According to r²SCAN with HSE06's shift, 44.9In2O3·30.4ZnO·24.6WO3 glass (remark: a learned potential made the glass) has a calculated Eg (Tauc) of 3.09 eV and an index of refraction (n) for 633 nm light of 2.101.
According to r2SCAN meta-GGA, Si0.86La0.14O0.261N1.113 glass (remark: a learned potential made the glass) has a total dielectric constant (electronic + ionic) of 11.5.
According to r²SCAN with HSE06's shift, Zr0.53Mg0.47O0.672N0.572 glass (remark: a learned potential made the glass) has a calculated Eg (Tauc) of 3.27 eV and an index of refraction (n) for 633 nm light of 2.315.
At the r2SCAN meta-GGA level, 26.7Ta2O5·26La2O3·47.3HfO2 glass (remark: a learned potential made the glass) shows a total dielectric constant (electronic + ionic) of 20.1.
According to r2SCAN meta-GGA, 58.6SiO2·26.4TiO2·12.1Al2O3·2.9B2O3 glass (remark: a learned potential made the glass) has a total dielectric constant (electronic + ionic) of 5.96.
According to HSE06 hybrid DFT, 33.3Al2O3·49.3SrO·17.3SiO2 glass (remark: a learned potential made the glass) has a calculated gap with tail states of 4.94 eV.
According to r²SCAN with HSE06's shift, Y0.7Al0.11Zr0.1Hf0.09O1.324N0.181 glass (remark: a learned potential made the glass) has a calculated Eg (Tauc) of 4.05 eV and an index of refraction (n) for 633 nm light of 2.069.
According to r²SCAN with HSE06's shift, 55Al2O3·20.2TiO2·15.5ZrO2·9.3SiO2 glass (remark: a learned potential made the glass) has a calculated Eg (Tauc) of 4.43 eV and an index of refraction (n) for 633 nm light of 1.814.
At the r²SCAN with HSE06's shift level, amorphous La95Si5 oxide (remark: a learned potential made the glass) shows a calculated Eg (Tauc) of 5.00 eV and an index of refraction (n) for 633 nm light of 2.066.
According to r2SCAN meta-GGA, 83ZnO·17Ga2O3 glass (remark: a learned potential made the glass) has a total dielectric constant (electronic + ionic) of 12.2.
At the r²SCAN+rVV10 level, Ge37As28Te5Se30 glass (remark: a learned potential made the glass) shows a mass density of 4.846 g/cc, an elastic modulus (E) of 30.8 GPa, a CN_avg of 3.03, a mean bond length ⟨d⟩ of 2.473 Å and a formation energy per atom of -0.0272 eV per atom.
At the r²SCAN with HSE06's shift level, amorphous Bi19Hf18Ti5Te58 oxide (remark: a learned potential made the glass) shows a calculated Eg (Tauc) of 3.73 eV and an index of refraction (n) for 633 nm light of 2.187.
At the r2SCAN meta-GGA level, amorphous Si47B25Zn16La12 oxide (remark: a learned potential made the glass) shows a total dielectric constant (electronic + ionic) of 7.20.
At the HSE06 hybrid DFT level, amorphous Mg52Si38Ta10 oxynitride with 40% N (remark: a learned potential made the glass) shows a calculated gap with tail states of 3.78 eV.
At the HSE06 hybrid DFT level, Ga9Ge11.5As24Se55.5 glass (remark: a learned potential made the glass) shows a calculated bandgap energy with band tails omitted of 2.17 eV.
At the r²SCAN with HSE06's shift level, 83SiO2·17TiO2 glass (remark: a learned potential made the glass) shows a calculated Eg (Tauc) of 5.10 eV and an index of refraction (n) for 633 nm light of 1.571.
At the r²SCAN with HSE06's shift level, 79.3SnO2·14.9In2O3·5.7ZnO glass (remark: a learned potential made the glass) shows a calculated Eg (Tauc) of 2.20 eV and an index of refraction (n) for 633 nm light of 2.094.
According to r²SCAN+rVV10, 66.7Ta2O5·15SiO2·10ZrO2·8.3HfO2 glass (remark: a learned potential made the glass) has a mass density of 6.958 g/cc, an elastic modulus (E) of 81.4 GPa, a mean cationic coordination number ⟨CN⟩ of 5.48, a mean bond length ⟨d⟩ of 1.948 Å and a formation energy per atom of -3.06 eV per atom.
According to r²SCAN+rVV10, amorphous In57Ga32Zn11 oxide (remark: a learned potential made the glass) has a mass density of 6.226 g/cc, an elastic modulus (E) of 103 GPa, a mean cationic coordination number ⟨CN⟩ of 5.05, a mean bond length ⟨d⟩ of 2.061 Å and a formation energy per atom of -1.83 eV per atom.
At the a learned potential level, Si13As8S79 glass shows a mass density of 2.016 g/cc, a number density (ρN) of 34.72 atoms/nm³ and a ⟨CN⟩ of 2.346.
At the r²SCAN+rVV10 level, 67.5HfO2·32.5Sc2O3 glass (remark: a learned potential made the glass) shows a mass density of 7.020 g/cc, an elastic modulus (E) of 147 GPa, a mean cationic coordination number ⟨CN⟩ of 6.16, a mean bond length ⟨d⟩ of 2.110 Å and a formation energy per atom of -3.77 eV per atom.
According to r²SCAN+rVV10, 42.6Ta2O5·21.3Sc2O3·27.9HfO2·8.2SiO2 glass (remark: a learned potential made the glass) has a mass density of 7.149 g/cc, an elastic modulus (E) of 111 GPa, a mean cationic coordination number ⟨CN⟩ of 5.88, a mean bond length ⟨d⟩ of 2.023 Å and a formation energy per atom of -3.32 eV per atom.
At the r²SCAN+rVV10 level, amorphous B80H20 at 1.372 g/cm³ (remark: a learned potential made the glass) shows an elastic modulus (E) of 87.5 GPa, a CN_avg of 5.83, a mean bond length ⟨d⟩ of 1.787 Å, a formation energy per atom of 0.197 eV per atom and a scalar pressure of -2.2 GPa.
According to r²SCAN with HSE06's shift, Al0.76Si0.24O0.664N0.638 glass (remark: a learned potential made the glass) has a calculated Eg (Tauc) of 4.57 eV and an index of refraction (n) for 633 nm light of 1.872.
At the r²SCAN with HSE06's shift level, 35.1Ta2O5·64.9GeO2 glass (remark: a learned potential made the glass) shows a calculated Eg (Tauc) of 4.91 eV and an index of refraction (n) for 633 nm light of 1.910.
According to r²SCAN+rVV10, Ag18Se69S13 glass (remark: a learned potential made the glass) has a mass density of 5.053 g/cc, an elastic modulus (E) of 21.9 GPa, a CN_avg of 2.96, a mean bond length ⟨d⟩ of 2.511 Å and a formation energy per atom of 0.0833 eV per atom.
According to r²SCAN+rVV10, 84.4SiO2·15.6P2O5 glass (remark: a learned potential made the glass) has a mass density of 2.322 g/cc, an elastic modulus (E) of 61.9 GPa, a mean cationic coordination number ⟨CN⟩ of 4.04, a mean bond length ⟨d⟩ of 1.602 Å and a formation energy per atom of -2.75 eV per atom.
According to r2SCAN meta-GGA, Si0.76Ca0.24O1.324N0.291 glass (remark: a learned potential made the glass) has a total dielectric constant (electronic + ionic) of 7.29.
According to r²SCAN with HSE06's shift, Ge11Si5Te63Se21 glass (remark: a learned potential made the glass) has an index of refraction (n) for 1550 nm light of 3.947.
At the r²SCAN+rVV10 level, Si53B34H13 glass (2.191 g/cm3) (remark: a learned potential made the glass) shows an elastic modulus (E) of 124 GPa, a CN_avg of 4.72, a mean bond length ⟨d⟩ of 2.092 Å, a formation energy per atom of 0.193 eV per atom and a scalar pressure of -0.018 GPa.
According to r²SCAN with HSE06's shift, 69.8La2O3·18.9Al2O3·11.3ZrO2 glass (remark: a learned potential made the glass) has a calculated Eg (Tauc) of 5.15 eV and an index of refraction (n) for 633 nm light of 2.024.
According to r²SCAN+rVV10, 88HfO2·12TeO2 glass (remark: a learned potential made the glass) has a mass density of 8.736 g/cc, an elastic modulus (E) of 124 GPa, a mean cationic coordination number ⟨CN⟩ of 6.11, a mean bond length ⟨d⟩ of 2.093 Å and a formation energy per atom of -3.40 eV per atom.